YTaNi2Sn2 (space group R3m, #160)
functional: MACE-MPA-0 (machine-learned potential)
E_form: -0.41 eV/atom

WAl4 (space group I4/m)
functional: MACE-MPA-0 (machine-learned potential)
E_form: -0.18 eV/atom

ScAgZn2 (space group Fm-3m)
functional: SevenNet-l3i5 (machine-learned potential)
E_form: -0.30 eV/atom

Mn3CoGa4 (space group P4/mmm, #123)
functional: MACE-MPA-0 (machine-learned potential)
E_form: -0.19 eV/atom

ordered W0.5Mo0.5Pt (space group P4/mmm, #123)
functional: r2SCAN
E_form: -0.23 eV/atom

PtAu4Ag4 (space group I4/mmm, #139)
functional: PET-MAD-S 1.6 (machine-learned potential)
E_form: -0.03 eV/atom

Li5HCl4 (space group I4/mmm, #139)
functional: PET-MAD-S 1.6 (machine-learned potential)
E_form: -1.71 eV/atom

HfAu4Ag (space group C2/m, #12)
functional: HSE06
E_form: -0.29 eV/atom

Pd2S3 (space group R-3m)
functional: LAK
remark: doubtful: it includes the strain energy of another functional's geometry
E_form: -0.12 eV/atom

HfPtO4 (space group Cmmm, #65)
functional: SevenNet-l3i5 (machine-learned potential)
E_form: -1.97 eV/atom

GaN4 (space group C2/m, #12)
functional: PET-OMat-S (machine-learned potential)
E_form: 0.51 eV/atom

Au4Ga3P3 (space group P3m1, #156)
functional: PET-OMAD-S (machine-learned potential)
E_form: 0.05 eV/atom

KLiTlSb (space group R3m, #160)
functional: PBEsol
E_form: -0.37 eV/atom

MnCo15 (space group Pm-3m)
functional: r2SCAN
E_form: -0.06 eV/atom

NbCo3Te4 (space group P-43m, #215)
functional: PBEsol
remark: doubtful
E_form: 0.02 eV/atom

MgRu2P (space group Cmcm, #63)
functional: r2SCAN
E_form: -0.51 eV/atom